Q: What does ωB97M-V//r2SCAN+rVV10 give for the reaction Hthd → thd* + H* (by O-H scission; Hthd = 2,2,6,6-tetramethyl-3,5-heptanedione (enol)) on amorphous HfO2 with 6.7 OH per nm² (2.39 nm² cell) (remark: not checked against measurements; one patch of a glass that a learned potential made; other bonds change too)?
A: The energy change of reaction from isolated reactants to adsorbed products is -1.86 eV.

Task: estimate the HSE06 ΔSCF on r2SCAN+rVV10 geometries result for a C atom (in C8H21HfN2O2; bonded to 2 H, N and C; one of 2 alike) of the adsorbed product of the step O-Hf(NEtMe)3* + glycol → O-Hf(NEtMe)2(OCH2CH2OH)* + HNEtMe (earlier: Hf(NEtMe)4 binds at O-H and loses NEtMe as HNEtMe) on α-cristobalite SiO2(101) surface with 4.9 single silanol groups per nm² (at a coverage of 0.61/nm²) (remark: its lab check passed, but had no case like this; the product may have lower forms).
Answer: C 1s binding energy (referenced to the vacuum level of the adsorbate-free surface, calibrated to one measured line) 290.86 eV

Q: What does HSE06 on r2SCAN geometries give for Ta-substituted ZnO (P63mc, Zn-site dopant fraction 2.08%, dopant density 8.8×10²⁰ cm⁻³) (periodically repeated neutral impurity with 3m point symmetry, at the pure host's r2SCAN lattice constants, SOC not included) (remark: not checked against measurements; its carriers are neither clearly free nor bound)?
A: The mean energy of the lowest Ta d level in the conduction band (above the valence band edge) is 4.89 eV, the bottom of the lowest Ta d level in the conduction band (above the valence band edge) is 4.84 eV, the top of the lowest Ta d level in the conduction band (above the valence band edge) is 4.93 eV, the filling of the lowest Ta d level in the conduction band is 0.0 % and the share on Ta of the lowest Ta d level in the conduction band is 35 %.

Q: What does r2SCAN+rVV10 give for tetragonal (P42/nmc) ZrO2:Er with Er at a cation-site fraction of 6.25% and compensating V_O at an O-site fraction of 1.56% (film constrained in plane to the (111) net of the polar phase, biaxially strained by -2%, own lowest-energy orientation, alloy modeled by one Zr30Er2O63 SQS)?
A: The volumetric mass density is 6.324 g/cm^3 and the effective IR-active phonon frequency is 244 cm⁻¹.

Q: What does r²SCAN give for an O atom (bonded to 1 In, 1 Ga and 1 Zn; 2.87 Å from the defect) at an O vacancy holding one H (charge +1; as H on metal; the missing O was bonded to 1 In and 2 Ga; nearest metals In at 2.0 Å, Ga at 2.7 Å, Ga at 2.9 Å, Zn at 3.2 Å and Zn at 3.3 Å) in low-density a-InGaZnO4 model with ρ = 4.75 g·cm⁻³ (remark: not checked against measurements; a learned potential made the glass; includes a lasting rearrangement of the glass; without the cell's charged background, about 0.2 eV higher per unit of positive charge; with the core hole its sign may differ)?
A: The initial-state contribution to the O 1s binding energy shift from the average over O atoms in the defect-free film is 0.38 eV and the initial-state contribution to the O 1s binding energy shift, referenced to the same atom with no defect present is -0.04 eV.

Q: What does r²SCAN give for the Mg_{Al}–C_{Al} center in α-alumina (charge 0, C1 symmetry, local vibrational mode: the 3rd highest of 3, mostly of atoms other than the defect's C)?
A: The squared amplitude of the normalised mass-weighted eigenvector on one O atom at a distance of 1.31 Å from the defect C is 0.35, the squared amplitude of the normalised mass-weighted eigenvector on one O atom at a distance of 1.30 Å from the defect C is 0.32 and the squared amplitude of the normalised mass-weighted eigenvector on one O atom at a distance of 1.27 Å from the defect C is 0.30.

Q: What does rev-vdW-DF2//r2SCAN+rVV10 give for the reaction N-H* + Mo(cht)(CO)3 → N-Mo(CO)3(cht·H)* (Mo(cht)(CO)3 = tricarbonyl(cycloheptatriene)molybdenum) on NH2/NH-terminated amorphous Si3N4 (4.3 NH2/nm², 4.3 NH/nm²) (supercell area of 1.16 nm²) (remark: r2SCAN+rVV10 missed its lab check on barriers; a higher saddle may lie on the way; a lower path may exist; its edge-sharing tetrahedra may be unusually reactive; one patch of a glass that a learned potential made; the slab has a lower form)?
A: The activation barrier relative to the adsorbed state is 1.71 eV and the ΔE‡ relative to the separated reactants is 0.93 eV.

Q: What does ωB97M-V/C-PCM//B3LYP-D4 give for the formation of H2O and Si(OH)(AsH2)(SiH3)(OSiH3) from H2O2 and Si(OH)(AsH2)(SiH3)2 in aqueous solution (1 M undissociated species in pure water, implicit solvent only) (remark: checked against only a few measurements)?
A: The ΔrG(25 °C) is -525.1 kJ/mol.

Task: estimate the RPBE//r2SCAN+rVV10 result for the reaction H2(g) + Br* → H* + HBr(g) (exchange with a surface group; the two bonds swap partners) at a surface Si atom on Si(111):Br (surface supercell of 1.15 nm²) (remark: not checked against measurements; a higher saddle may lie on the way).
Answer: Ea from the adsorbed state 1.17 eV, ΔETS with reactants at infinite separation as reference 2.39 eV, Ea,rev (from adsorbed products) 2.08 eV and effective energy barrier including the desorption step (largest climb from any state to any later state) 2.39 eV

Task: estimate the transition-state theory on rev-vdW-DF2//r2SCAN+rVV10 result for the reaction HfCp(NMe2)3 → C11H22HfN3* + H* (by C-H scission; HfCp(NMe2)3 = (cyclopentadienyl)tris(dimethylamido)hafnium) at a full inhibitor layer of ethanol (bound by EtOH → C2H5O* + ½ H2; 4.7 per nm²) on clean Cu(111) surface (1.48 nm² surface unit cell, gas-phase pressure of 10 Pa) (remark: not checked against measurements; a product has no bond to the surface, and might desorb; the inhibitors move aside, over an unknown barrier; with estimated vibrations).
Answer: log10 of the reverse rate constant in s⁻¹ at 250 °C 11.3

Task: estimate the transition-state theory on optB88-vdW//r2SCAN+rVV10 result for the reaction Hf(NMe2)4 → Hf(NMe2)3* + NMe2* (Hf(NMe2)4 = tetrakis(dimethylamido)hafnium) at a full inhibitor layer of butanethiol (bound by BuSH → C4H9S* + ½ H2; 6.1 per nm²), less one molecule per cell, on clean Co(0001) surface (1.47 nm² surface unit cell, gas-phase pressure of 10 Pa) (remark: not checked against measurements; a structure isn't fully relaxed; a surface atom is drawn up, over an unknown barrier; from a constrained structure, not a true saddle; the final products' energy is unknown; with estimated vibrations).
Answer: base-10 logarithm of the per-site net rate in s⁻¹ at 150 °C, assuming no competing reactions -52.8, base-10 logarithm of the per-site net rate in s⁻¹ at 250 °C, assuming no competing reactions -43.8 and base-10 logarithm of the per-site net rate in s⁻¹ at 350 °C, assuming no competing reactions -37.6

Task: estimate the transition-state theory on rev-vdW-DF2//r2SCAN+rVV10 result for tetrakis(dimethylamido)hafnium adsorbed on a full inhibitor layer of bis(dimethylamino)dimethylsilane (bound by SiMe2(NMe2)2 + H* → SiC4H12N* + C2H7N; 2.0 per nm²), less one molecule per cell, on a-TiO2 (4.1 OH/nm²) (supercell area of 1.46 nm²) (remark: not checked against measurements; one patch of a glass that a learned potential made; with estimated vibrations).
Answer: Arrhenius parameter Ea of molecular desorption at 250 °C 1.51 eV, common logarithm of k_des in s⁻¹ for the molecularly adsorbed species leaving intact at 150 °C 4.9, common logarithm of k_des in s⁻¹ for the molecularly adsorbed species leaving intact at 250 °C 8.4 and common logarithm of k_des in s⁻¹ for the molecularly adsorbed species leaving intact at 350 °C 10.7

Q: What does ωB97X-D3(BJ) give for gaseous Ru(chd)(CO)3 (chd: 1,3-cyclohexadiene)?
A: The total dipole moment is 2.26 D.

Task: estimate the PBEsol + non-self-consistent spin-orbit coupling on rescaled r2SCAN geometries result for an unsupported nanowire of diameter 0.84 nm with its axis along [100], made of rhodium silicide (P213) (20 atoms per unit cell, composition Rh10Si10).
Answer: N(EF) 0.451 states/(eV atom)

Q: What does harmonic transition-state theory on r2SCAN+rVV10//rev-vdW-DF2 give for the reaction MoOCl4* → MoOCl3* + Cl* on Si-terminated tetragonal MoSi2(112) precovered with 16.9 Si per nm² (1.24 nm² cell) (remark: the same calculation in rev-vdW-DF2 missed its lab check on clean surfaces' barriers; the surface itself rearranges; the layer rearranges into a lower form than its reference; the layer has a lower arrangement that the search missed; the saddle has no imaginary mode on a rigid slab; counts from the reactant's rearranged layer; the saddle is mainly another motion than the bond's breaking; may be too fast, as any rise to the separated fragments isn't counted)?
A: The log10 of the forward rate coefficient in s⁻¹ at 200 °C is 9.2, the log10 of the forward rate coefficient in s⁻¹ at 300 °C is 9.8 and the log10 of the forward rate coefficient in s⁻¹ at 400 °C is 10.2.

Q: What does rev-vdW-DF2 give for cyclo[CH2CH2CH2CH2CH2CH2CH2CH2]* on Al-terminated θ-CuAl2(001)?
A: The longest carbon-carbon bond length in the adsorbate is 1.54 Å.

Q: What does rev-vdW-DF2//r2SCAN+rVV10 give for the reaction [C5H7O2]* + Ru(tmm)(CO)3 → [C5H7O2]Ru(tmm)(CO)2* + CO (Ru(tmm)(CO)3 = tricarbonyl(trimethylenemethane)ruthenium) at a full inhibitor layer of acetylacetone (enol) (bound by Hacac → C5H7O2* + ½ H2; 2.5 per nm²), less one molecule per cell, on clean Ru(0001) surface (supercell area of 1.57 nm²) (remark: not checked against measurements; the top may be a constrained point on the way into the layer)?
A: The ΔE‡ relative to the separated reactants is 0.28 eV.

Task: estimate the r²SCAN result for an O atom (bonded to 3 In and 1 Zn; 2.73 Å from the defect) at interstitial H (charge -1; as a hydroxyl; nearest metals In at 2.5 Å, Zn at 2.5 Å, In at 2.6 Å, In at 2.6 Å and Zn at 2.7 Å) in a-In–Ga–Zn–O with cation ratio In:Ga:Zn = 2:1:1 (remark: such values missed their lab check; a learned potential made the glass; metals trap two of the electrons, and in HSE06 such forms are almost never as stable as charge +1).
Answer: ¹⁷O C_Q 2.36 MHz and asymmetry parameter η of the electric field gradient tensor 0.54

Q: What does one-shot HSE06 on r2SCAN+rVV10 orbitals and geometries give for a free-standing (100) film of 6 cation layers cut from body-centred tetragonal (P42/mnm) ZnO (bare slab, Miller indices for a 5.5 × 5.5 × 3.3 Å cell) (remark: not checked against measurements; the k-mesh can miss a band edge)?
A: The E_vac − E_VBM averaged over both surfaces is 6.95 eV, the E_vac − E_CBM averaged over both faces is 4.33 eV and the computed band gap (counting any surface states) is 2.6 eV.

Task: estimate the rev-vdW-DF2 result for CH3CH2C(C)O on the (321) surface of molybdenum.
Answer: minimum bond length from adsorbed-species carbon to surface molybdenum 2.13 Å, minimum bond length from adsorbed-species oxygen to surface molybdenum 2.08 Å, longest carbon-carbon bond length in the adsorbate 1.54 Å and carbon–oxygen bond length in the adsorbate 1.39 Å

Q: What does r²SCAN give for columnar-ordered In-substituted wurtzite AlN (In on 8.33% of cation sites, filled columns parallel to the c axis) (relaxed lattice, Al44In4N48 simulation cell)?
A: The longitudinal bulk acoustic wave velocity along the c axis, open circuit is 10.34 km/s.

Task: estimate the LDA result for Pb-doped polar orthorhombic HfO2 (Pca2₁) with Pb on 6.25% of cation sites and charge-compensating vacancies on 3.12% of O sites (0 GPa, Hf30Pb2O62 quasirandom supercell, single configuration).
Answer: mean strain-clamped static permittivity, electronic plus ionic 22.1, long-axis (a) static dielectric constant, strain-clamped 20.5, εb at fixed strain (static) 23.0 and polar-axis (c) static dielectric constant, strain-clamped 22.8

Task: estimate the LDA result for antipolar orthorhombic Pbca Hf0.5Zr0.5O2 with a dysprosium cation fraction of 12.5% and a compensating oxygen-vacancy concentration of 3.12% of O sites (0 GPa, Hf14Zr14Dy4O62 quasirandom supercell, single configuration) (remark: not checked against measurements).
Answer: E − E_Pca2_1 0.1 meV per formula unit

Q: What does r²SCAN give for the point defect Sb_{Ti} in α-titanium (P63/mmc) (remark: the same calculation in PBEsol missed its lab check)?
A: The lowest principal value of the force dipole tensor (positive when it dilates the crystal) is 1.2 eV, the median of the three elastic dipole tensor eigenvalues (positive when the crystal tends to expand) is 1.2 eV and the maximum eigenvalue of the elastic dipole tensor Pij (positive = expansive) is 3.3 eV.